Computed values

At the r²SCAN+rVV10 level, a surface Ta atom (bonded to 10 Ta, and to O and C of the adsorbate; 0.1 Å above the adsorbate-free surface's top heavy atom; one of 4 alike) beside intact adsorbed Mo(CO)6 on bare Ta(110) (coverage 0.81 per nm²) shows a lower end of the Ta–Ta bond-length range of 2.79 Å, a largest bonded Ta–Ta distance of 3.33 Å, a distance from surface Ta to the bonded O atom of the adsorbate of 2.24 Å and a distance from surface Ta to the bonded C atom of the adsorbate of 2.31 Å. At the r²SCAN+rVV10 on rev-vdW-DF2 geometries level, an ordered monolayer of the aminosilane C6H17NSi (O-H* + R-SiMe2(NMe2) → O-SiMe2R* + HNMe2, R = ethyl) on OH-saturated 4H-SiC(0001), each outermost Si carrying one OH (remark: this kind of calculation missed its lab check; on the hexagonally stacked one of this polytype's two terraces) shows a SAM packing density with the lowest energy per adsorbate (2.04 vs 2.44 vs 3.05) of 2.04 molecules/nm². At the r²SCAN on r²SCAN+rVV10 geometries level, a surface In atom (bonded to 5 O, and to Cl of the adsorbate; 0.9 Å below the adsorbate-free surface's top heavy atom; one of 2 alike) beside reacted HCl (split into Cl (on In) and H (on O)) on clean bixbyite In₂O₃(111) surface (at a coverage of 0.56/nm²) (remark: other products may be lower) shows a Bader charge on In in the ground state of 1.91 e, a q_Bader(In) with the core hole (hole charge included) of 2.33 e and a peak-to-peak variation of the initial-state indium 3d5/2 shift among like atoms of 0.11 eV. According to rev-vdW-DF2, Zr substituting for one Ni atom at a depth of 4.3 Å in Al-terminated NiAl(100) has a vertical position of Zr above the clean surface's outermost atoms of -4.05 Å, a distance of Zr from the ideal lattice position of 0.25 Å, a nearest Zr–Ni separation of 2.59 Å, a nearest Zr–Al separation of 2.72 Å, a Bader charge on Zr of 0.80 e and a maximum displacement of the host atoms of 0.61 Å. At the PBEsol level, randomly distributed Cl_Co substitutional defects in CoSi₂ [Fm3̄m, No. 225] (c = 2.9/100 per lattice site, or 9% relative to Co sites only) (remark: many defects may have changed form on relaxing) shows a N(E_F) of 0.24 states/(eV atom). According to transition-state theory on HSE06-D3(BJ)//r²SCAN+rVV10, the reaction B(C2H5)3(g) + NH2* → NH(B(C2H5)2)* + C2H6(g) (exchange with a surface group; the two bonds swap partners) at a surface In atom on H-terminated InN(0001) apart from the reaction site (3/4 ML H, with an H-terminated In neighbour, 1.30 nm² supercell) (remark: not checked against measurements; the surface rearranged as it relaxed) has a log k (base 10, s⁻¹) relative to an intermediate as the starting state, T = 400 °C of 3.1, a log k (base 10, s⁻¹) relative to an intermediate as the starting state, T = 550 °C of 4.9 and a log k (base 10, s⁻¹) relative to an intermediate as the starting state, T = 700 °C of 6.2. At the rev-vdW-DF2//r²SCAN+rVV10 level, the reaction O-H* + Ni(dmap)2 → O-Ni(dmap)* + Hdmap (first ligand exchange; dmap = 1-dimethylamino-2-propoxo) on hydroxylated α-cristobalite SiO₂(101) with 4.9 single silanols per nm² (surface cell area 1.63 nm²) (remark: not checked against measurements; its electronic state is in doubt) shows an E(separated products, best site found) − E(separated reactants) of 0.22 eV. According to PW6B95-D3(BJ)//ωB97X-D3(BJ), Co(CH₂CHCH₂)(CO)₂ + HI → CoH(CH₂CHCH₂)I(CO)₂ (gas phase, oxidative addition) (remark: the same calculation in ωB97M-V missed its lab check on transition metals' reaction enthalpies; a species has a lower, rearranged form; the path may end in a higher isomer of the product) has an enthalpy of reaction at 298 K of -63.5 kJ mol⁻¹. According to r²SCAN+rVV10, a surface Ti atom (bonded to 5 N, and to S of the adsorbate; level with the adsorbate-free surface's top heavy atom; one of 2 alike) beside the adsorbed product of the step H2S → SH* + H* (H2S dissociates at a bond to H) on bare TiN (100) substrate (at a coverage of 0.86/nm²) (remark: the product may have lower forms) has a minimum Ti–N bond length of 2.11 Å, a distance from Ti to its farthest bonded N neighbor of 2.14 Å and a distance from surface Ti to the bonded S atom of the adsorbate of 2.64 Å. According to ωB97M-V//r²SCAN+rVV10, the reaction O-H* + SiH(NMe2)3 → O-SiH(NMe2)2* + HNMe2 (first ligand exchange) on hydroxylated monoclinic ZrO₂(1̄11) with 2.3 terminal OH, 2.3 bridging OH and 2.3 H₂O per nm² (surface cell area 1.33 nm²) (remark: r2SCAN+rVV10 missed its lab check on barriers) has a transition-state energy relative to the adsorbed state of 0.40 eV, an apparent activation energy (TS relative to the separated reactants) of -0.53 eV, an activation energy of the reverse reaction starting from the adsorbed products of 1.19 eV and an overall activation energy, largest rise from any state to a later one, with desorption included of 0.55 eV. At the HISS level, V_Sc in cubic Sc₂O₃ [Ia3̄, No. 206] (Sc site type: 6 × O at mean 2.12 Å, spin polarization 0 μB at q = -1 and 1 μB at q = -2, metastable minimum used for q = -2) (remark: one charge is never the lowest (negative U); a lower electronic state was found; the carrier changes its orbital on the way; one vibration describes it poorly; such barriers missed their lab check, and real ones can be far lower) shows an E_b (Marcus), electron capture, q = -1 of 0.00 eV, a ΔE_b for hole capture, q = -2 (classical, from potential energy curves along the configuration coordinate) of 0.53 eV and a Marcus-theory energy barrier to hole capture, initial charge -2 of 0.13 eV. At the r²SCAN+rVV10 level, P42/nmc tetragonal Hf₀.₅Zr₀.₅O₂ containing 3.12% silicon and 3.12% cerium on the metal sites (fully relaxed Hf₁₅Zr₁₅SiCeO₆₄ supercell, one special quasi-random structure) (remark: the tetragonal cell is distorted, and is tetragonal only on average) shows a Born effective charge Z* of Si (average) of 3.84 e, a Born effective charge Z* of Hf (average) of 5.28 e, a Born effective charge Z* of Zr (average) of 5.38 e, a Born effective charge Z* of Ce (average) of 5.30 e and a Born effective charge Z* of O (average) of -2.64 e. According to r2SCAN, O on F's site next to O on F's site in CaF2 [Fm-3m] (charge +1, D2h symmetry, local vibrational mode: the highest of 2, mainly a stretch of O-O) has a Δω_harm (¹⁶O → ¹⁸O at both defect O atoms) of -67.9 cm^-1. According to PBEsol ΔSCF on r²SCAN+rVV10 geometries, a surface Y atom (bonded to 5 O and F, and to O of the adsorbate; 1.2 Å below the adsorbate-free surface's top heavy atom) beside reacted MoO2Cl2 (split into ClMoO2 (on O and Y) and Cl (on Y)) on bixbyite Y₂O₃(111) fluorinated to 3.1 bridge-bonded F atoms nm⁻² (at a coverage of 0.52/nm²) (remark: its lab check passed, but had no case like this; other products may be lower; less sure for a transition metal in a compound) has an Y 3d5/2 binding energy shift relative to the substrate peak of 0.67 eV. At the TASK level, substitutional C on an O site near the amorphous Al₂O₃/amorphous InGaZn₄O₇ interface (distance from interface 1 into the amorphous InGaZn₄O₇: 6.6 Å) (remark: one site in one model; one charge is only metastable; the glass itself may hold the carrier; includes a wider rearrangement of the stack; an unsure charge correction; the same calculation in HSE06 missed its lab check) shows a (+4/+3) charge transition level above the VBM of amorphous InGaZn₄O₇ of 2.46 eV. According to r²SCAN on r²SCAN+rVV10 geometries, an O atom (bonded to C, and to Pd of the surface; accepting an H bond from O) of intact adsorbed acetylacetone (enol) on pristine Pd(111) (at a coverage of 0.95/nm²) has a Bader charge on O in the ground state of -1.12 e, a q_Bader(O) with the core hole (hole charge included) of -0.74 e and a Bader electron gain ΔN of the adsorbate in response to core ionization (overestimates the transferred charge) of 0.71. According to LAK on r²SCAN geometries, an O atom (bonded to 3 In; to 3 In and 1 Zn without the defect; 3.19 Å from the defect) at interstitial H (charge +1; as a hydroxyl; nearest metals Zn at 2.3 Å, Zn at 2.4 Å, Zn at 2.5 Å, Zn at 2.6 Å and In at 2.8 Å) in amorphous 1:3:6 indium-gallium-zinc oxide (remark: such values missed their lab check; a learned potential made the glass; includes a lasting rearrangement of the glass) has a ¹⁷O quadrupolar coupling constant C_Q of 4.14 MHz. At the HSE06 on r²SCAN+rVV10 geometries level, layered hexagonal (held flat) AlN with Mg on 8.33% of the cation sites and Zr on 8.33% of the cation sites (clamped to the wurtzite phase's (0001) plane at +3% biaxial strain, one quasi-random Al40Mg4Zr4N48 cell) (remark: not checked against measurements) shows an energy referenced to the wurtzite film of 133.7 meV per formula unit. According to PBEsol on r²SCAN geometries, iridium diffusing by the vacancy mechanism in ZrC [Fm3̄m, No. 225] (substituting for C, as a complex with a vacant C site) (remark: the same calculation in r2SCAN missed its lab check) has an activation energy of diffusion at a fixed vacancy concentration of 2.15 eV. At the HISS level, Mg on Al's site next to a vacancy of Al in wurtzite AlN [P63mc] (net spin 3 μB at charge -1 and 2 μB at charge -2) (remark: the spin is unsure; the pair isn't bound at some charges; such values missed their lab check) shows an emission FWHM at 0 K for electron capture in charge state -1 of 0.56 eV. According to HSE06, the Sc_Hf–Ta_Hf complex in HfZrO₄ [Pc, No. 7] (polar orthorhombic phase, Hf and Zr in alternate (001) planes, charge -1, spin 1/2, about C1 symmetry, nucleus: O with 1 Ta at 2.13 Å, 2 Zr at 2.15 to 2.24 Å and 1 Hf at 2.25 Å, 2.13 Å from the atom with the most spin) has a ¹⁷O isotropic hyperfine coupling constant of 1.33 MHz, an A_dip(¹⁷O) (A∥ = A_iso + 2A_dip) of -3.53 MHz, a ¹⁷O quadrupolar coupling constant C_Q of 0.88 MHz, a η of 0.76, a net spin within the atom's Voronoi cell of 0.040 electrons and a p-orbital spin population in the atom's PAW sphere of 0.006 electrons. At the rev-vdW-DF2 level, H loss from Si₃H₈* to give SiH₃SiHSiH₃* and H* on the Si-terminated (111) facet of NiSi₂ already carrying 15.6 Ni adatoms per nm² (1.15 nm² surface supercell) (remark: this method missed its lab check on clean surfaces' barriers; an adsorbate has partly split; it may split as it lands; the barrier may be far too high, as the path may not begin at the reactant's lowest pose) shows an activation energy from the adsorbed reactant of 0.51 eV. At the r2SCAN level, Rh_i in amorphous TeO₂ (q = +1 e, averaged over the simulation cells) (remark: not checked against measurements; a learned potential made the glass; a lower path may be missing) shows a barrier to diffuse 10 Å from its lowest-energy site of 2.50 eV. At the HSE06 level, Fe_Hf in hafnon (HfSiO₄) (charge -1, spin 5/2, about D2d symmetry, nucleus: O with 1 Si at 1.62 Å, 1 Fe at 2.07 Å and 1 Hf at 2.23 Å, 2.07 Å from the atom with the most spin, mean of 4 alike) shows a smallest-magnitude principal value of the ¹⁷O hyperfine tensor of -11.4 MHz, a ¹⁷O A-tensor eigenvalue of intermediate magnitude of -12.8 MHz, a largest-magnitude principal value of the ¹⁷O hyperfine tensor of -18.8 MHz and an A_iso^core(¹⁷O) of 1.84 MHz. At the r²SCAN with HSE06 band edges level, Nb_B in zinc-blende BP [F4̄3m, No. 216] (remark: less sure for a partly filled d or f shell; a charge may not be stable) shows a (2+/+) defect level above the top of the valence band of 0.53 eV, a (2+/+) defect level below the bottom of the conduction band of 1.44 eV, a (+/0) defect level above the top of the valence band of 0.66 eV and a (+/0) defect level below the bottom of the conduction band of 1.30 eV. According to r2SCAN, an O atom (neighbours Zn at 1.90 Å (which has 4 O), Zn at 1.93 Å (4 O), Zn at 2.02 Å (4 O), Zn at 2.15 Å (5 O); 2.83 Å from the defect) at interstitial H (charge -1; as H on metal; nearest metals Zn at 1.6 Å, Zn at 1.8 Å, Zn at 2.2 Å, Zn at 3.3 Å and Zn at 3.3 Å) in amorphous In-Zn oxide (In:Zn = 1:5) (remark: such values missed their lab check; a learned potential made the glass; usually not the lowest form at this charge; includes a lasting rearrangement of the glass) has a ¹⁷O quadrupolar coupling constant C_Q of -2.52 MHz and a quadrupole asymmetry parameter η of 0.68. According to r2SCAN, an In atom (with a share of the trapped electrons; neighbours O at 2.19, 2.24, 2.24 and 2.34 Å; nearest metal Zn at 2.78 Å; 2.46 Å from the defect) at interstitial H (charge -1; as a hydroxyl; nearest metals In at 2.5 Å, Zn at 2.5 Å, Zn at 2.6 Å, Zn at 2.6 Å and Zn at 2.7 Å) in amorphous In-Zn oxide (In:Zn = 1:3) (remark: such values missed their lab check, which had only other elements; a learned potential made the glass; it may ionize in a larger cell; metals trap two of the electrons, and in HSE06 such forms are almost never as stable as charge +1; includes a lasting rearrangement of the glass) has a ¹¹⁵In NQCC (C_Q) of -172 MHz and a quadrupole asymmetry parameter η of 0.77. According to RPBE-D3//r²SCAN+rVV10, GaN(101̄0) with one NH₂ on each top Ga and one H on each top N, with adsorbed O₂ (molecular adsorption, coverage 1.01 nm⁻²) (remark: not checked against measurements) has an adsorption energy, negative when adsorption is favourable of -0.12 eV. At the B3LYP-D4/C-PCM level, the first transition state in the aqueous cleavage of the Si-O bond of Si(OH)2-O in the ring Si(OH)2O(SiH2O)2 (a cluster model of strained SiO2) by H2F3⁻ (3 further explicit waters, etchant at 1 mol/L, associative path; at this point: Si-F forms and H transfer) shows a length of the Si–O bond to the leaving group of 1.646 Å, a modulus of the imaginary frequency ω_i of 159 cm^-1, a r(Si–F, forming) of 2.286 Å and an angle of the bond being formed to the leaving-group bond of 82 degrees. According to ωB97M(2) with measured sublimation enthalpies and rev-vdW-DF2's formation energy of the solid, the net deposition reaction 5 Ti(CH₃CH(CH₃)O)4(gas) + 6 SiH₃Cl(gas) = Ti₅Si₃(solid) + 20 CH₃C(CH₃)O(gas) + 3 SiH₂Cl₂(gas) + 16 H₂(gas) (remark: the same calculation in ωB97M-V missed its lab check) has a reaction enthalpy at 298 K of 25.20 eV. According to HSE06, the N_O–Hᵢ complex in hexagonal GeO₂ (charge +1, spin 1/2, about C1 symmetry, nucleus: N with 1 H at 1.04 Å and 2 Ge at 1.91 to 1.92 Å, part of the defect and with the most spin) has a ¹⁴N Fermi contact hyperfine constant of 40.2 MHz, a ¹⁴N dipolar HFCC A_dip (A∥ = A_iso + 2A_dip) of 43.6 MHz, a ¹⁴N NQCC of 3.58 MHz, a η of 0.14, a net spin within the atom's Voronoi cell of 0.866 electrons and a N_s↑ − N_s↓ in the atom's PAW sphere of 0.026 electrons. At the HSE06 level, an Al vacancy near the interface of pseudomorphic Al0.25Ga0.75N on GaN(0001) (1.0 Å into the Al0.25Ga0.75N from interface 2, the N face, (000-1), of GaN against Al0.25Ga0.75N, at a site bonded to 4 N) (remark: one site in one model; the defect moves or rebonds away from this site; this method missed its lab check; includes rebonding) shows a configuration coordinate displacement ΔQ for the +3/0 transition of 11.6 amu^½ Å.